{"formula": "a-InGaZnO₄ (low density, 5.53 g/cc)", "case": "In atom (bonded to 5 O; 3.22 Å from the defect) at an O vacancy holding one H (charge -1; as H on metal; the missing O was bonded to 1 Ga and 3 Zn; nearest metals Zn at 2.0 Å, Ga at 2.2 Å, Zn at 2.5 Å, Zn at 2.5 Å and Zn at 2.7 Å)", "xc": "r2SCAN meta-GGA", "remark": "such values missed their lab check, which had only other elements; a learned potential made the glass; it may ionize in a larger cell; metals trap two of the electrons, and in HSE06 such forms are almost never as stable as charge +1", "¹¹⁵In nuclear quadrupole coupling constant (C_Q) [MHz]": -216, "quadrupolar asymmetry parameter η_Q": 0.81}